First-principles data

In3S4 (space group Fd-3m), r2SCAN structure
functional: LAK
ballistic conductance per area (across the (001) plane): 0.296 ×10¹⁵ S/m²
ballistic conductance per area (across the (110) plane): 0.317 ×10¹⁵ S/m²
ballistic conductance per area (across the (111) plane): 0.326 ×10¹⁵ S/m²

polar orthorhombic Hf$_{0.5}$Zr$_{0.5}$O$_2$ (space group 29) with cation-site Mg at 3.12% and compensating O vacancies on 1.56% of the O sublattice, ε = 0% (biaxial), (111) film, Zr$_{16}$Hf$_{15}$MgO$_{63}$ SQS supercell, uniform P reversal, spacer and polar layers trading places
functional: HSE06 on r2SCAN+rVV10 geometries
remark: not checked against measurements
switching barrier: 55.1 meV per formula unit

aqueous cleavage of the Si-Si bond of SiH3-SiH3 (a cluster model of silicon) by F⁻ with NH4⁺, associative route in 1 M pre-associated etchant with 3 extra explicit solvent waters
functional: ωB97M-V/C-PCM//B3LYP-D4
remark: this method missed its lab check; rough, as its top isn't a saddle
Gibbs energy barrier at 25 °C (largest rise from the reactants or any minimum reached first): 91.1 kJ/mol
log10 of the Eyring rate per bond in s⁻¹ (25 °C, 1 mol/L of preassociated etchant): -3.2

Si (Fd-3m) with B on 0.463% of the Si sites (2.3×10²⁰ cm⁻³), periodic array of neutral dopants, at the undoped r2SCAN lattice, no spin-orbit coupling
functional: r²SCAN
remark: not checked against measurements
Fermi level below the valence band edge: 0.117 eV
Fermi level below the conduction band edge: 0.887 eV

OH-terminated α-cristobalite SiO$_2$(101) with 4.9 single Si-OH groups per nm², band of the skeletal bend at N bonded to two C and Mo (mixed with the skeletal bend at Mo bonded to three N and O; one mode per cell) at the reacting site after the step O-H* + Mo(NtBu)2(NMe2)2 → O-Mo(NtBu)2(NMe2)* + HNMe2, cell area 1.6 nm²
functional: rev-vdW-DF2
remark: such values missed their lab check in r2SCAN+rVV10; the product may have lower forms
harmonic wavenumber: 326 cm-1

an extra Sb atom in organosilicate glass (SiCOH) with two methyl groups to three Si, charge -1, mean over cells' lowest sites
functional: r²SCAN
remark: the glass is a bond-switching model
Bader charge of Sb: -0.11 e
net spin moment: 0 μB

diamond cubic Si (space group Fd-3m), Au on Si's site next to interstitial F, charge -1, spin 1/2, about Cs symmetry, nucleus: Au with 3 Si at 2.34 to 2.43 Å and 1 F at 2.47 Å, part of the defect, 2.43 Å from the atom with the most spin
functional: DD-PBE0 on HSE06 geometries
remark: transition-metal guests' couplings missed their lab check; sensitive to the k-mesh; the orbital term is left out, and may be large
isotropic ¹⁹⁷Au hyperfine coupling a: -29.2 MHz
axial ¹⁹⁷Au hyperfine coupling b (A∥ = a + 2b): 16.4 MHz

chlorine–molybdenum neutral-atom pair in isolation, lowest-energy state found, with respect to the isolated atoms
functional: scalar-relativistic ωB97M-V
remark: not checked against measurements
interaction energy (2 Å apart): -2.969 eV

polar orthorhombic (Pca21) HfO2 with La on 6.25% of the cation sites and Nb on 6.25% of the cation sites, (001) film at -2% biaxial strain, one quasi-random Hf28La2Nb2O64 cell
functional: r²SCAN
remark: not checked against measurements
lattice constant a: 5.171 Å
lattice constant b: 4.969 Å
lattice constant c: 5.166 Å

wurtzite GaN with 8.33% B on the cation sublattice, ε = +2% (biaxial), (0001) film, Ga$_{44}$B$_4$N$_{48}$ SQS supercell, collective wurtzite-to-wurtzite inversion via the layered-hexagonal geometry
functional: GGA-PBEsol
remark: not checked against measurements
switching barrier: 403.1 meV per formula unit
energy of the reversed state relative to the start, with the dopants left in place: 0.0 meV per formula unit

bare W(110), reaction AlMe2(OiPr) → AlC4H10O* + CH3* (AlMe2(OiPr) = isopropoxodimethylaluminium) at a full inhibitor layer of aniline (bound by aniline → C6H6N* + ½ H2; 2.0 per nm²), 1.48 nm² cell
functional: rev-vdW-DF2//r2SCAN+rVV10
remark: not checked against measurements
reaction energy (from the separated reactants to the adsorbed products): -1.54 eV

Ga$_2$O$_3$ (amorphous), O atom (bonded to 3 Ga; 3.34 Å from the defect) at interstitial H (charge -1; as a hydroxyl; nearest metals Ga at 2.6 Å, Ga at 2.6 Å, Ga at 2.8 Å, Ga at 2.8 Å and Ga at 2.9 Å)
functional: LAK on r2SCAN geometries
remark: such values missed their lab check; a learned potential made the glass; metals trap two of the electrons, and in HSE06 such forms are almost never as stable as charge +1
quadrupole coupling C_Q of ¹⁷O: 4.24 MHz

clean (001) surface of silicon with 2×1 periodicity, reaction SiH2Cl2(g) → SiHCl2* + H* (dissociative adsorption; SiHCl2 goes to the Ge atom and H to the Si atom) at neighbouring atoms of two dimers in one row (bare Si and bare Ge), 2.36 nm² surface cell
functional: RPBE//r2SCAN+rVV10
remark: not checked against measurements
adsorption energy before reaction (negative if bound): 0.19 eV

beta-Si$_3$N$_4$, iridium at an interstitial site, total magnetization (μB): 1 for q = +2, 2 for q = +1
functional: r²SCAN
remark: the carrier changes its orbital on the way; from an extrapolated curve; such barriers missed their lab check, and real ones can be far lower
classical capture barrier from the configuration-coordinate curves (hole capture at charge +1): 0.00 eV

C (space group Fd-3m), under a constant hydrostatic pressure of 4 GPa, in shear on (111) along [11-2], other stresses relaxed, stress and strain counted from the hydrostatic state
functional: RPBE
true shear stress (at 1.4% shear strain): 6.77 GPa
true shear stress (at 3.5% shear strain): 16.6 GPa
true shear stress (at 7% shear strain): 32.0 GPa
true shear stress (at 10.5% shear strain): 46.0 GPa
true shear stress (at 14% shear strain): 58.4 GPa
true shear stress (at 17.5% shear strain): 69.2 GPa

the gas-phase dissociative ionization e⁻ + B(tBu)Cl2 → B(tBu)Cl⁺ + Cl + 2 e⁻
functional: CCSD(T)//ωB97X-D3(BJ)
remark: not checked against measurements
thermochemical threshold energy at 0 K: 11.62 eV

a 5-atom Ag cluster on bare θ-TaN(0001), ending in Ta, lowest form found, unreacted with the surface
functional: RPBE
remark: the same calculation in r2SCAN+rVV10 missed its lab check
binding energy per atom against isolated adatoms (positive if bound): -0.06 eV
energy to detach one atom as an isolated adatom: -0.09 eV
energy per atom relative to the bulk metal: -0.52 eV
binding energy per atom against free atoms (positive if bound): 2.53 eV
energy to split into adsorbed clusters of 3 and 2 atoms: -0.11 eV

polar dissociation of an isolated CHF$_2$I molecule to CHF$_2$⁺ and I⁻ by electron impact
functional: B2GP-PLYP-D3(BJ)//ωB97X-D3(BJ)
remark: not checked against measurements
thermochemical threshold energy at 0 K: 7.93 eV

amorphous In-Zn oxide (In:Zn = 1:1), O atom (bonded to 1 In and 2 Zn at 1.87 to 2.06 Å), defect-free, quenched sample 1
functional: LAK on r2SCAN geometries
remark: such values missed their lab check; a learned potential made the glass
quadrupole coupling C_Q of ¹⁷O: 3.45 MHz

O2 on P's site in free-standing monolayer phosphorene
functional: r2SCAN+rVV10+SOC
remark: such values missed their lab check
transition level above valence band (+1/0): -0.31 eV
transition level below conduction band (+1/0): 1.34 eV
transition level relative to the vacuum level (+1/0): -5.51 eV
transition level above valence band (0/-1): 0.97 eV
transition level below conduction band (0/-1): 0.06 eV
transition level relative to the vacuum level (0/-1): -4.23 eV

formation of solid CoAl from gaseous CoH(PF$_3$)$_4$ and AlH(CH$_3$)$_2$ with release of 4 PF$_3$(g) and 2 CH$_4$(g)
functional: rev-vdW-DF2
remark: this method missed its lab check, putting depositions too far uphill
electronic reaction energy: -0.91 eV
reaction free energy with each gas at 1 bar (200 °C): -3.58 eV
reaction free energy with each gas at 1 bar (300 °C): -4.12 eV
reaction free energy with each gas at 1 bar (400 °C): -4.64 eV

monoclinic ZrO$_2$, erbium replacing zirconium
functional: r²SCAN
remark: this charge state isn't settled
Bader charge of the Er atom (defect charge +1): 2.19 e

amorphous Al2O3 with 7.2 OH per nm², reaction O-H* + HfCl4 → O-HfCl3* + HCl at a full inhibitor layer of bis(dimethylamino)dimethylsilane (bound by SiMe2(NMe2)2 + H* → SiC4H12N* + C2H7N; 1.8 per nm²), 1.11 nm² cell, gas at 10 Pa
functional: transition-state theory on rev-vdW-DF2//r2SCAN+rVV10
remark: not checked against measurements; a lower path may exist; from a constrained structure, not a true saddle; one patch of a glass that a learned potential made; the separated products may be too high; the slab has a lower form; the top may be a constrained point on the way into the layer; with estimated vibrations
log10 of the net rate per site in s⁻¹, ignoring competing reactions (150 °C): 0.0
log10 of the net rate per site in s⁻¹, ignoring competing reactions (250 °C): -0.1
log10 of the net rate per site in s⁻¹, ignoring competing reactions (350 °C): -0.1

gas-phase reaction Ga(tBu)3 → GaH(tBu)2 + Me2C=CH2
functional: transition-state theory on ωB97M-V//PBE0-D3(BJ)
remark: not checked against measurements
log10 of the high-pressure rate constant in s⁻¹ (200 °C): -2.9
log10 of the high-pressure rate constant in s⁻¹ (300 °C): 0.0
log10 of the high-pressure rate constant in s⁻¹ (400 °C): 2.0